Within hybrid DFT (HSE06), Be2GeS4 (I-42m) (temperature: 300, grain: 20) is found to have a lattice thermal conductivity in its best direction at 300 K by the Boltzmann equation in HSE06 of 33.49 W/(m K), a mean lattice thermal conductivity with one isotope of each element at 300 K by the Boltzmann equation in HSE06 of 28.47 W/(m K), a share of the heat-carrying phonons' scattering that is by four-phonon collisions at 300 K by the Boltzmann equation in HSE06 of 3.0 %, a free path beyond which half of the heat is carried at 300 K by the Boltzmann equation in HSE06 of 144.8 nm, a lattice thermal conductivity along a at 300 K by the Boltzmann equation in HSE06 of 22.89 W/(m K) and a lattice thermal conductivity along b at 300 K by the Boltzmann equation in HSE06 of 22.89 W/(m K).
Within hybrid DFT (HSE06), MgPt<sub>3</sub>O<sub>6</sub> (Cmmm, orthorhombic) is found to have a net magnetic moment of 0.0 μB per atom.
Tl<sub>3</sub>GeTe<sub>3</sub> (R-3, rhombohedral) was studied in optB88-vdW, where its volume equals 37 Å³ per atom.
Pd<sub>4</sub>Be<sub>7</sub>Si (P-3m1, trigonal) was studied in DFT (r2SCAN), where its formation energy equals -0.4 eV per atom.
A (01-12) slab of berlinite (aluminum phosphate) was studied in DFT (r2SCAN), where its surface energy equals 1.0 J/m².
a Sc<sub>3</sub>P<sub>2</sub>S(001) slab (Immm, orthorhombic) was studied in DFT (r2SCAN), where its surface energy equals 0.8 J/m².
Within hybrid DFT (HSE06), RbRuOF<sub>5</sub> (P1, triclinic) is found to have a calculated band gap of 2.2 eV.
Within DFT (r2SCAN), AuRhS<sub>2</sub> (Pmmm, orthorhombic) is found to have a shear modulus of 23 GPa and a Young's modulus of 65 GPa.
Within r2SCAN, static, by perturbation theory, bismuth vanadate (BiVO<sub>4</sub>) (C2, monoclinic) is found to have a powder-averaged static d of 6.42 pm/V and a largest static d for like polarisations of 11.05 pm/V.
LiMg<sub>11</sub>HgAu<sub>5</sub>Al<sub>6</sub>O<sub>24</sub> (P-1, triclinic) was studied in r2SCAN with independent particles and HSE06's gap, at long wavelengths, where its long-wave birefringence by independent particles equals 0.287 and its long-wave refractive index by independent particles equals 2.24.
AgHgInS<sub>3</sub> (C222<sub>1</sub>, orthorhombic) was studied in r2SCAN+rVV10, where its volume equals 24 Å³ per atom.
In the lab, WSi2 (tetragonal, I4/mmm) shows a formation enthalpy of -92.9 kJ/mol. Within DFT (r2SCAN), tungsten disilicide (WSi<sub>2</sub>) (Fddd, orthorhombic) (no spin) is found to have a formation energy of -0.2 eV per atom.